DFT results

A freestanding sheet of GaIn2Se2S (Cm) (2 layers thick) was studied in HSE06@PBE, where its calculated E_g (direct) equals 1.806 eV.
B1 LiCl was studied in DFT (PBEsol), where its calculated E_g (direct) equals 6.336 eV. When it is measured, the band gap is 9.4 eV (NaCl structure).